crystal; space group; method; result
Ag1 Au1 Cd2; Fm-3m, No. 225; r2SCAN meta-GGA; "real part of the dielectric constant at a wavelength of 633 nm -7.5; ε_2 at 633 nm 12"
Ir1 La2 Mg1 O6; R-3, No. 148; r2SCAN meta-GGA; "average QTAIM charge of La 2.14 e; average QTAIM charge of Mg 1.76 e; average QTAIM charge of Ir 1.71 e; average QTAIM charge of O -1.29 e"